DFT results

Within r2SCAN+rVV10, a neutral As vacancy in Sr3Al2As4 [C2/c] (site 8f at 0.16 0.08 0.57, As-rich) is found to have an energy of formation of 3.56 eV. Within DFT-r2SCAN, a neutral Te vacancy in lanthanum copper oxytelluride (LaCuOTe) [P4/nmm] (μ_Te at the Te-rich limit) is found to have an energy of formation of 2.45 eV. A neutral Br vacancy in TlTaOBr2Cl2 [C2] (μ_Br at the Br-rich limit) was studied in r2SCAN+rVV10, where its energy of formation equals 2.61 eV. A neutral Ge vacancy in Mn5Ge2 [Ibam] (μ_Ge at the Ge-rich limit) was studied in DFT-r2SCAN, where its energy of formation equals 2.51 eV.